First-principles data

optB88-vdW gives a neutral N-site vacancy in C1 Hf3 N2 (P-3m1, #164) (24-atom cell) a DOS within ~0.4 eV of E<sub>F</sub> of 0.277 states/eV per atom.

r²SCAN predicts that Sn substituting for As in InAlAs2 (P-3m1) (5.56% Sn) has a DOS within ~0.4 eV of E<sub>F</sub> of 0.316 states/eV per atom.

LDA gives Pt at the Co position in Co1 Ni1 Si4 (R-3m, #166) (1 in 4) a DOS within ~0.4 eV of E<sub>F</sub> of 0.202 states/eV per atom.

vdW-DF-cx predicts that Ta5NbN3 (Cm) has a DOS within ~0.4 eV of E<sub>F</sub> of 0.378 states/eV per atom.

vdW-DF-cx gives Sn at the Ga position in ordered Ga<sub>0.5</sub>Al<sub>0.5</sub> (R-3m, #166) (6.25% Sn) (remark: doubtful: the k-mesh, or the interpolation on it, may be too coarse) a DOS within ~0.4 eV of E<sub>F</sub> of 0.405 states/eV per atom.

GGA-PBE gives a neutral Pt vacancy in orthorhombic PtSi (Pnma) (32-atom cell) a DOS within ~0.4 eV of E<sub>F</sub> of 0.263 states/eV per atom.

LDA gives PtTe2 (P-3m1) a DOS within ~0.4 eV of E<sub>F</sub> of 0.387 states/eV per atom.

SCAN predicts that Al1 Ni6 Sb1 (Pmm2, #25) has a DOS within ~0.4 eV of E<sub>F</sub> of 0.745 states/eV per atom.

PBE+U gives F at the O position (6-fold site) in Ba1 Fe2 O6 Pb1 (P4/mmm, #123) (16.7% F) a DOS within ~0.4 eV of E<sub>F</sub> of 0.167 states/eV per atom, a spin polarization near E<sub>F</sub> of 68.06 %, a M<sub>tot</sub> per cell of 9.012 Bohr magnetons and a largest on-site spin moment of 4.010 Bohr magnetons.

GGA-PBEsol gives a neutral N-site vacancy (next to 6 Ti) in ordered Zr<sub>0.2</sub>Ti<sub>0.8</sub>N (C2/m, #12) (30-atom cell) a DOS within ~0.4 eV of E<sub>F</sub> of 0.417 states/eV per atom.

GGA-PBEsol gives S at the Se position in pyrite-type copper diselenide (12.5% S) a DOS within ~0.4 eV of E<sub>F</sub> of 0.561 states/eV per atom.

r²SCAN predicts that B19GeAl4Sb24 (P3m1) has a DOS within ~0.4 eV of E<sub>F</sub> of 0.126 states/eV per atom.

RPBE predicts that Ni1 Pt1 Si4 Ti2 (Pm, #6) has a DOS within ~0.4 eV of E<sub>F</sub> of 0.458 states/eV per atom.

PW91 predicts that Al4AsPS3 (P-6m2) has a DOS within ~0.4 eV of E<sub>F</sub> of 0.158 states/eV per atom.

GGA-PBEsol gives Bi at the Sn position (site 2 of 6) in Au1 Cu1 Sn2 (P3m1, #156) (5.56% Bi) a DOS within ~0.4 eV of E<sub>F</sub> of 0.333 states/eV per atom.

LDA gives As3 Cs1 Cu4 (P4/mmm, #123) a DOS within ~0.4 eV of E<sub>F</sub> of 0.506 states/eV per atom.